Computed values

LuHSe₂ [Cmc2₁, No. 36] | r2SCAN+D3 | magnetic moment per atom: 0.00 μ_B/atom
ThAu₂ [P6/mmm, No. 191] | PBEsol | phonon contribution to the resistivity at T = 300 K along the best-conducting axis: 15.81 μΩ cm | electrical resistivity anisotropy ratio (max/min): 1.28 | phonon-limited electrical resistivity at 77 K from the Ziman formula: 4.06 μΩ cm | temperature coefficient of resistivity (TCR) due to electron-phonon scattering at 300 K: 0.34 % per K | Drude relaxation time at 300 K: 12.2 fs | unscreened plasma energy ħω_p calculated with the PBEsol functional: 4.67 eV
NaI [Fm3̄m, No. 225] | HSE06 | computed band-gap energy: 4.78 eV [experiment: band gap 5.9 eV]
ScNiP [F4̄3m, No. 216] | r2SCAN | dω/dP of the highest-frequency Γ-point mode: 3.96 cm⁻¹ per GPa | mode Grüneisen parameter γi for the highest zone-centre optical mode: 1.76 | pressure-induced shift rate of the highest-frequency Raman peak: 3.96 cm⁻¹ per GPa | lowest Grüneisen coefficient of Brillouin-zone-centre vibrations with frequencies exceeding 50 cm⁻¹: 1.76 | bulk modulus under hydrostatic pressure: 140 GPa | maximum zone-center phonon frequency without the nonanalytic correction: 314 cm^-1